Relaxed structures from a DFT study of atomic I adsorbed on Ru/Si-terminated CsCl-type RuSi(110) precovered with 16.5 Ru per nm²

They can include metastable forms and reference structures, such as a clean host or a free molecule. Learned potentials proposed many of the starting structures, and made any amorphous part.

A slab (IRu48Si32), relaxed in rev-vdW-DF2 with the first 32 atoms held:
81
Lattice="10.1525 0 0 -3.3842 9.5719 0 0 0 25" pbc="T T F"
Ru 0.846 1.196 6
Si 3.384 1.196 6
Ru 5.922 1.196 6
Si 8.46 1.196 6
Si 0 3.59 6
Ru 2.538 3.59 6
Si 5.076 3.59 6
Ru 7.614 3.59 6
Ru -0.846 5.982 6
Si 1.692 5.982 6
Ru 4.23 5.982 6
Si 6.768 5.982 6
Si -1.692 8.375 6
Ru 0.846 8.375 6
Si 3.384 8.375 6
Ru 5.922 8.375 6
Si 0 0 8.072
Ru 2.538 0 8.072
Si 5.076 0 8.072
Ru 7.614 0 8.072
Ru -0.846 2.393 8.072
Si 1.692 2.393 8.072
Ru 4.23 2.393 8.072
Si 6.768 2.393 8.072
Si -1.692 4.786 8.072
Ru 0.846 4.786 8.072
Si 3.384 4.786 8.072
Ru 5.922 4.786 8.072
Ru -2.538 7.179 8.072
Si 0 7.179 8.072
Ru 2.538 7.179 8.072
Si 5.076 7.179 8.072
Ru 0.81 1.222 10.125
Si 3.381 1.19 10.14
Ru 5.884 1.223 10.125
Si 8.455 1.189 10.129
Si 0.005 3.597 10.129
Ru 2.576 3.563 10.125
Si 5.08 3.596 10.139
Ru 7.65 3.564 10.124
Ru -0.884 6.01 10.125
Ru 4.192 6.009 10.126
Si 6.764 5.977 10.14
Ru 0.884 8.348 10.126
Ru 5.96 8.348 10.125
Si -1.688 8.381 10.14
Si 1.692 5.983 10.152
Si 3.384 8.375 10.152
Ru 7.619 0.007 12.089
Ru 0.841 4.779 12.089
Ru 5.92 4.788 12.093
Ru -0.843 9.57 12.091
Si 0.005 0.003 12.226
Si 1.69 2.387 12.226
Si 6.77 2.398 12.224
Si 3.38 4.797 12.232
Si 8.456 4.783 12.224
Si 0.012 7.179 12.233
Si 5.065 7.179 12.232
Si 1.696 9.561 12.233
Ru -0.846 2.393 12.265
Ru 4.23 2.393 12.273
Ru -2.538 7.179 12.273
Ru 2.538 7.179 12.293
Ru 0.997 1.09 14.145
Ru 6.063 1.103 14.125
Ru 2.399 3.683 14.125
Ru 7.467 3.694 14.144
Ru -0.711 5.881 14.125
Ru 4.388 5.87 14.138
Ru 0.687 8.488 14.14
Ru 5.788 8.475 14.125
Ru 3.511 1.38 14.577
Ru 8.592 1.38 14.558
Ru -0.129 3.405 14.558
Ru 4.953 3.407 14.573
Ru 1.759 6.076 14.616
Ru 6.899 6.158 14.574
Ru -1.824 8.194 14.577
Ru 3.318 8.281 14.616
I 2.533 7.182 16.831

A slab (IRu48Si32), relaxed in rev-vdW-DF2 with the first 32 atoms held:
81
Lattice="10.1525 0 0 -3.3842 9.5719 0 0 0 25" pbc="T T F"
Ru 0.846 1.196 6
Si 3.384 1.196 6
Ru 5.922 1.196 6
Si 8.46 1.196 6
Si 0 3.59 6
Ru 2.538 3.59 6
Si 5.076 3.59 6
Ru 7.614 3.59 6
Ru -0.846 5.982 6
Si 1.692 5.982 6
Ru 4.23 5.982 6
Si 6.768 5.982 6
Si -1.692 8.375 6
Ru 0.846 8.375 6
Si 3.384 8.375 6
Ru 5.922 8.375 6
Si 0 0 8.072
Ru 2.538 0 8.072
Si 5.076 0 8.072
Ru 7.614 0 8.072
Ru -0.846 2.393 8.072
Si 1.692 2.393 8.072
Ru 4.23 2.393 8.072
Si 6.768 2.393 8.072
Si -1.692 4.786 8.072
Ru 0.846 4.786 8.072
Si 3.384 4.786 8.072
Ru 5.922 4.786 8.072
Ru -2.538 7.179 8.072
Si 0 7.179 8.072
Ru 2.538 7.179 8.072
Si 5.076 7.179 8.072
Ru 0.812 1.221 10.115
Si 3.376 1.189 10.149
Ru 5.891 1.216 10.118
Si 8.459 1.187 10.138
Si 0.009 3.595 10.138
Ru 2.566 3.566 10.117
Si 5.079 3.593 10.143
Ru 7.647 3.567 10.131
Ru -0.875 6.005 10.119
Si 1.685 5.974 10.136
Ru 4.198 6.005 10.127
Si 6.766 5.98 10.143
Si -1.687 8.387 10.149
Ru 0.882 8.35 10.12
Si 3.389 8.386 10.137
Ru 5.954 8.357 10.117
Ru 2.54 0 12.092
Ru 0.85 4.787 12.099
Ru 5.924 4.786 12.119
Ru 4.231 9.569 12.099
Si 5.061 0.016 12.233
Si 1.715 2.376 12.248
Ru 4.244 2.413 12.233
Si 6.784 2.386 12.232
Si -1.68 4.774 12.232
Si 3.375 4.79 12.231
Si -0.021 7.188 12.233
Si 5.07 7.187 12.231
Ru 7.601 7.16 12.235
Si -3.36 9.556 12.247
Ru -0.813 2.37 12.253
Ru 2.517 7.194 12.256
Ru 6.045 1.093 14.138
Ru 2.407 3.675 14.143
Ru 7.482 3.682 14.146
Ru -0.708 5.901 14.139
Ru 4.356 5.893 14.138
Ru 0.719 8.465 14.136
Ru 5.799 8.47 14.142
Ru 0.951 1.122 14.159
Ru 8.555 1.372 14.543
Ru -0.133 3.443 14.543
Ru 4.994 3.473 14.514
Ru 1.82 6.149 14.536
Ru 6.851 6.098 14.514
Ru 3.271 8.201 14.534
Ru 3.595 1.468 14.689
Ru -1.878 8.085 14.694
I 2.166 0.263 16.573

A slab (IRu48Si32), relaxed in rev-vdW-DF2 with the first 32 atoms held:
81
Lattice="10.1525 0 0 -3.3842 9.5719 0 0 0 25" pbc="T T F"
Ru 0.846 1.196 6
Si 3.384 1.196 6
Ru 5.922 1.196 6
Si 8.46 1.196 6
Si 0 3.59 6
Ru 2.538 3.59 6
Si 5.076 3.59 6
Ru 7.614 3.59 6
Ru -0.846 5.982 6
Si 1.692 5.982 6
Ru 4.23 5.982 6
Si 6.768 5.982 6
Si -1.692 8.375 6
Ru 0.846 8.375 6
Si 3.384 8.375 6
Ru 5.922 8.375 6
Si 0 0 8.072
Ru 2.538 0 8.072
Si 5.076 0 8.072
Ru 7.614 0 8.072
Ru -0.846 2.393 8.072
Si 1.692 2.393 8.072
Ru 4.23 2.393 8.072
Si 6.768 2.393 8.072
Si -1.692 4.786 8.072
Ru 0.846 4.786 8.072
Si 3.384 4.786 8.072
Ru 5.922 4.786 8.072
Ru -2.538 7.179 8.072
Si 0 7.179 8.072
Ru 2.538 7.179 8.072
Si 5.076 7.179 8.072
Ru 0.807 1.224 10.126
Si 3.379 1.191 10.14
Ru 5.885 1.224 10.125
Ru 2.576 3.562 10.125
Si 5.08 3.595 10.139
Ru 7.653 3.562 10.126
Ru -0.884 6.009 10.125
Si 1.687 5.974 10.129
Ru 4.195 6.007 10.124
Si 6.765 5.976 10.139
Ru 5.96 8.349 10.125
Si -1.688 8.382 10.14
Ru 0.881 8.35 10.125
Si 3.39 8.383 10.129
Si 8.461 1.197 10.153
Si -0.001 3.589 10.153
Ru 2.535 0.002 12.094
Ru 0.851 4.793 12.089
Ru 5.925 4.784 12.091
Ru 4.225 9.565 12.089
Si -0.004 0.012 12.232
Si 1.679 2.393 12.232
Si 6.779 2.393 12.233
Si -1.688 4.775 12.233
Si 3.389 4.788 12.225
Si 0.002 7.184 12.224
Si 5.075 7.174 12.225
Si 1.688 9.568 12.224
Ru 4.23 2.393 12.273
Ru 9.305 2.393 12.293
Ru -2.538 7.179 12.273
Ru 2.539 7.178 12.265
Ru 1.001 1.087 14.139
Ru 6.056 1.094 14.125
Ru 2.402 3.688 14.125
Ru 7.453 3.704 14.138
Ru -0.706 5.89 14.125
Ru 4.382 5.875 14.144
Ru 0.7 8.479 14.144
Ru 5.783 8.47 14.125
Ru 8.524 1.292 14.616
Ru 3.513 1.372 14.572
Ru 4.943 3.408 14.577
Ru -0.07 3.497 14.616
Ru 1.824 6.164 14.558
Ru 6.895 6.169 14.577
Ru -1.814 8.196 14.572
Ru 3.256 8.189 14.558
I -0.846 2.392 16.831

A slab (IRu48Si32), relaxed in rev-vdW-DF2 with the first 32 atoms held:
81
Lattice="10.1525 0 0 -3.3842 9.5719 0 0 0 25" pbc="T T F"
Ru 0.846 1.196 6
Si 3.384 1.196 6
Ru 5.922 1.196 6
Si 8.46 1.196 6
Si 0 3.59 6
Ru 2.538 3.59 6
Si 5.076 3.59 6
Ru 7.614 3.59 6
Ru -0.846 5.982 6
Si 1.692 5.982 6
Ru 4.23 5.982 6
Si 6.768 5.982 6
Si -1.692 8.375 6
Ru 0.846 8.375 6
Si 3.384 8.375 6
Ru 5.922 8.375 6
Si 0 0 8.072
Ru 2.538 0 8.072
Si 5.076 0 8.072
Ru 7.614 0 8.072
Ru -0.846 2.393 8.072
Si 1.692 2.393 8.072
Ru 4.23 2.393 8.072
Si 6.768 2.393 8.072
Si -1.692 4.786 8.072
Ru 0.846 4.786 8.072
Si 3.384 4.786 8.072
Ru 5.922 4.786 8.072
Ru -2.538 7.179 8.072
Si 0 7.179 8.072
Ru 2.538 7.179 8.072
Si 5.076 7.179 8.072
Ru 0.812 1.22 10.117
Si 3.381 1.194 10.143
Ru 5.891 1.222 10.132
Si 0.003 3.591 10.143
Ru 2.573 3.566 10.117
Ru 7.645 3.564 10.131
Ru -0.888 6.008 10.114
Si 1.68 5.981 10.125
Ru 4.195 6.007 10.128
Si 6.763 5.971 10.13
Si -1.68 8.377 10.125
Ru 0.887 8.35 10.114
Si 3.389 8.387 10.13
Ru 5.957 8.351 10.128
Si 8.466 1.198 10.163
Si 5.07 3.587 10.163
Ru 0.861 4.817 12.067
Ru 5.918 4.788 12.118
Ru -0.861 9.54 12.067
Ru 4.234 9.569 12.119
Si 5.058 0.013 12.221
Si 1.692 2.393 12.233
Si 6.768 2.393 12.229
Si -1.675 4.771 12.221
Si 3.377 4.788 12.234
Si 5.076 7.179 12.209
Si -3.377 9.569 12.234
Ru -0.817 2.403 12.274
Ru 4.2 2.382 12.275
Ru -2.527 7.154 12.255
Si 0 7.179 12.286
Ru 2.527 7.203 12.255
Ru 0.989 1.082 14.128
Ru 6.023 1.12 14.134
Ru 2.393 3.704 14.128
Ru 7.511 3.666 14.134
Ru 4.34 5.937 14.127
Ru 5.813 8.421 14.127
Ru -0.687 5.776 14.171
Ru 0.686 8.58 14.171
Ru 8.515 1.271 14.51
Ru 5.02 3.514 14.511
Ru 6.909 6.132 14.528
Ru 1.784 6.196 14.526
Ru -1.784 8.161 14.526
Ru 3.244 8.226 14.528
Ru 3.59 1.465 14.78
Ru -0.208 3.32 14.781
I 1.692 2.395 16.547
